DFT results

At the HSEsol level, Sn4O7Te in Pmm2 shows a calculated band gap of 0.00 eV.
According to HSE06, K5NaSe3 in P-62m has a calculated band gap of 2.00 eV.
According to PBE, Hg2ZnN2 in I4/mmm (keeping the Cd2ZnN2 lattice) has a calculated band gap of 0.00 eV.
At the HSE06@PBE level, ordered AlP0.25As0.75 in Pmm2 (under biaxial strain of +3% in the (001) plane, other dimensions fixed) shows a calculated band gap of 2.02 eV.
According to r2SCAN, ordered Zr0.125Ti0.875Si in Pmmm has a calculated band gap of 0.00 eV.
According to HSE06@PBE, Mo2S3Te in P3m1 has a calculated band gap of 0.84 eV.
According to B3LYP+D3(BJ), Mg2WGeO6 in R3 has a calculated band gap of 3.24 eV.
According to LDA, table salt (NaCl) (-1% uniaxial strain parallel to [001]) has a calculated band gap of 5.02 eV. As measured, unstrained NaCl (Fm-3m) has a band gap of 8.97 eV.
At the LDA level, ordered Ta0.5Nb0.5Cr2 in F-43m shows a calculated band gap of 0.00 eV.
At the optB88-vdW level, MnFeCoGa in F-43m shows a calculated band gap of 0.00 eV.
At the HSE06@PBE level, magnesia (MgO) in P42/mnm shows a calculated band gap of 5.05 eV. Measurements on MgO (Fm-3m) find a band gap of 7.8 eV (direct).
According to PW91, Mg2OsH6 in Fm-3m has a calculated band gap of 3.35 eV.